DFT results

| Formula | System | Theory | Remark | Single-step enthalpy barrier at 298 K from separated reactants [kJ mol⁻¹] | ΔG‡ (298 K, 1 bar), one step, relative to separated reactants [kJ mol⁻¹] | ΔG‡ (500 K, 1 bar), one step, relative to separated reactants [kJ mol⁻¹] | ΔG‡ (700 K, 1 bar), one step, relative to separated reactants [kJ mol⁻¹] |
|---|---|---|---|---|---|---|---|
| gas-phase reaction SiMe3(NC4H8) + NH3 → SiMe2(NH2)(NC4H8) + CH4 | NC4H8: pyrrolidino | ωB97M-V//PBE0-D3(BJ) | not checked against measurements; the barrier from the reactants' complex may be much higher | 205.4 | 253 | 286 | 318 |